DFT results

amorphous InGaZnO₄ (a-InGaZnO₄), Zn atom (bonded to 4 O; 3.72 Å from the defect) at an O vacancy holding one H (charge +1; as H on metal; the missing O was bonded to 2 In and 2 Zn; nearest metals In at 2.0 Å, Zn at 2.2 Å, Zn at 2.2 Å, In at 2.6 Å and Zn at 3.2 Å); r2SCAN meta-GGA (remark: not checked against measurements; a learned potential made the glass; without the cell's charged background, about 0.2 eV higher per unit of positive charge; with the core hole its sign may differ); ΔE_B(Zn 1s, initial state) with respect to the pristine-film Zn average 0.15 eV; ΔE_B(Zn 1s, initial state) with respect to the same site in the defect-free cell 0.10 eV
MFM capacitor of tetragonal (P4mm) PbTiO₃ (001) with its TiN(001) top and bottom electrodes shorted, 16 cation planes thick, ending in TiO2 below and PbO above, rock-salt TiN strained to fit the film, abrupt single-domain model, polarized toward the top interface, at the interface that the polarization points away from; r2SCAN+rVV10 (remark: not checked against measurements; the electrode is strained by up to 8.1%); area density of Ti···Ti contacts spanning the film–electrode interface 26.6 per nm²; min. Ti–Ti contact length, film to electrode 3.06 angstrom; avg. film-to-electrode Ti–Ti contact length 3.06 angstrom